DFT results

formula; symmetry; case; functional; remark; result
4H-silicon carbide; -; yttrium substitutional on carbon, 4H, C(k) site, charge state +2, 1 unpaired electron, off-center Y, free-carrier scattering neglected, defect concentration 1×10²⁰ cm⁻³, directionally averaged; PBEsol (partly with r2SCAN force constants) + T-matrix and Boltzmann transport; "the same calculation in r2SCAN missed its lab check on dopants that give free carriers; leaves out scattering by the defect's spin or reorientation; from a small supercell, whose images affect the defect strongly"; lattice thermal conductivity at 300 K with defect scattering from the mass difference only 171 W/mK
beta-Ga2O3; C2/m; Sb on Ga's site, octahedral Ga site, neutral, averaged over directions; PBEsol (partly with r2SCAN force constants) + T-matrix and Boltzmann transport; the same calculation in r2SCAN missed its lab check; "lattice heat conductivity for 1 × 10¹⁷ defects per cubic centimetre at 300 K 17.0 W/mK; κ_lat(300 K) at a defect concentration of 1×10¹⁸ cm⁻³ 16.9 W/mK; κL at 300 K with 1 × 10¹⁹ defects/cm³ 16.1 W/mK; lattice thermal conductivity at 300 K for a defect concentration of 1 × 10²⁰ cm⁻³ 12.5 W/mK; 300 K lattice thermal conductivity at a defect density of 1E21 cm-3 6.25 W/mK"
cubic diamond (carbon); -; arsenic at an interstitial site, q = +1, 2 unpaired spins, without phonon-carrier scattering; PBEsol (partly with r2SCAN force constants) + T-matrix and Boltzmann transport; "the same calculation in r2SCAN missed its lab check on dopants that give free carriers; leaves out scattering by the defect's spin or reorientation; rough, as it's largely extrapolated to long waves; from a small supercell, whose images affect the defect strongly"; 300 K lattice thermal conductivity at a defect density of 1E21 cm-3 112 W/mK
wurtzite AlN; P63mc; As on Al's site, neutral, 1e20 defects/cm³, averaged over directions; r2SCAN + T-matrix and Boltzmann transport; this method missed its lab check; "300 K lattice thermal conductivity with phonon MFPs boundary-limited to 20 nm 27.1 W/mK; 300 K lattice thermal conductivity with phonon MFPs boundary-limited to 100 nm 52.1 W/mK; 300 K lattice thermal conductivity with phonon MFPs boundary-limited to 1000 nm 76.8 W/mK"
ZnInGaO4; R3m; vacancy on In's site, ordered model, charge -3, no free-carrier scattering, averaged over directions; HSE06 (partly with r2SCAN force constants) + T-matrix and Boltzmann transport; "the same calculation in r2SCAN missed its lab check on dopants that give free carriers; the defect's scattering is probably a little low; the real, disordered material conducts heat much less well; a lower structure may have been missed; this charge state may not be the stable one"; "lattice heat conductivity for 1 × 10¹⁷ defects per cubic centimetre at 300 K 25.4 W/mK; κ_lat(300 K) at a defect concentration of 1×10¹⁸ cm⁻³ 25.2 W/mK; κL at 300 K with 1 × 10¹⁹ defects/cm³ 23.9 W/mK; lattice thermal conductivity at 300 K for a defect concentration of 1 × 10²⁰ cm⁻³ 17.2 W/mK; 300 K lattice thermal conductivity at a defect density of 1E21 cm-3 7.45 W/mK"